DFT results

LDA predicts that ScSiO in R-3m has a ΔE_f of -2.31 eV atom⁻¹.
TM predicts that KBe4As2P in C2/m has a ΔE_f of -0.22 eV atom⁻¹.
r2SCAN gives Nb4InSnC2 in P-6m2 a ΔE_f of -0.53 eV atom⁻¹.
PET-OMat-S (machine-learned potential) gives MoRuCo in P6_3/mmc a ΔE_f of -0.03 eV atom⁻¹.
r2SCAN gives Sc2MnRh3 in P-3m1 a ΔE_f of -0.92 eV atom⁻¹.
r2SCAN+SOC predicts that Pd7Al3 in C2/m (remark: doubtful: it includes the strain energy of another functional's geometry) has a ΔE_f of -0.76 eV atom⁻¹.
PET-OMat-S (machine-learned potential) gives CrAu2 in I4/mmm a ΔE_f of 0.08 eV atom⁻¹.
HSE06 gives Lu3In5 in Cmmm a ΔE_f of -0.44 eV atom⁻¹.
optPBE-vdW predicts that Mo3TaS7Te in Pm has a ΔE_f of -0.95 eV atom⁻¹.
PBEsol predicts that BaPdBN in P4/nmm has a ΔE_f of -0.85 eV atom⁻¹.
BLYP predicts that Sb2RuFeO6 in Cm (remark: doubtful: it includes the strain energy of another functional's geometry) has a ΔE_f of -1.04 eV atom⁻¹.
PBEsol gives Ba2HfNbSe6 in P4/mmm a ΔE_f of -1.38 eV atom⁻¹.
HSE06 predicts that In2Ga2N3As in R3m (remark: doubtful: it includes the strain energy of another functional's geometry) has a ΔE_f of -0.05 eV atom⁻¹.
PBEsol gives Ti3Co13 in P-6m2 a ΔE_f of -0.19 eV atom⁻¹.
MACE-MPA-0+D3(BJ) (machine-learned potential) gives As2SeS2O2 in C2/c a ΔE_f of -0.45 eV atom⁻¹.
r2SCAN gives PdAgZnGa in F-43m a ΔE_f of -0.28 eV atom⁻¹.
AM05 gives ordered ZrPdCuGa0.5Al0.25In0.25 in I-42m (remark: doubtful: it includes the strain energy of another functional's geometry) a ΔE_f of -0.56 eV atom⁻¹.
r2SCAN gives FeSi5 in I4/mcm a ΔE_f of 0.21 eV atom⁻¹.
HSE06 predicts that Hf4TiSe8Te2 in P3m1 (remark: doubtful: it includes the strain energy of another functional's geometry) has a ΔE_f of -1.36 eV atom⁻¹.
optPBE-vdW gives Mg5Lu in P4/mmm a ΔE_f of -0.01 eV atom⁻¹.
TM predicts that Co3Cu2 in R-3m (remark: doubtful: it includes the strain energy of another functional's geometry) has a ΔE_f of 0.05 eV atom⁻¹.
HSE06 predicts that TiNbCo5Pt in Pmm2 has a ΔE_f of 0.05 eV atom⁻¹.
r2SCAN gives NaCuHgSnTe4 in I-4 a ΔE_f of -0.34 eV atom⁻¹.
SG4 predicts that NbRu2RhAl2 in P4mm has a ΔE_f of -0.64 eV atom⁻¹.
r2SCAN+rVV10 predicts that TiNiAl4 in I2_12_12_1 (remark: doubtful: it includes the strain energy of another functional's geometry) has a ΔE_f of -0.31 eV atom⁻¹.
r2SCAN predicts that Co3Ni4Pd in P2/m (remark: doubtful: it includes the strain energy of another functional's geometry) has a ΔE_f of 0.02 eV atom⁻¹.
optB86b-vdW predicts that Ca3CoC4 in C2/m (remark: doubtful: it includes the strain energy of another functional's geometry) has a ΔE_f of -0.19 eV atom⁻¹.
MACE-MPA-0 (machine-learned potential) predicts that NbMo8 in I4/mmm has a ΔE_f of -0.04 eV atom⁻¹.
PBEsol gives ordered LaCo2Mg0.5Zn0.5 in Amm2 a ΔE_f of 0.11 eV atom⁻¹.
r2SCAN gives CSi5 in C222 a ΔE_f of 0.18 eV atom⁻¹.
PBEsol predicts that LN in R3m has a ΔE_f of -2.56 eV atom⁻¹. In the lab, LiNbO3 (R3c) shows a formation enthalpy of -1338 kJ/mol.
r2SCAN+D3(BJ) gives Y2GeCl2 in R-3m a ΔE_f of -1.96 eV atom⁻¹.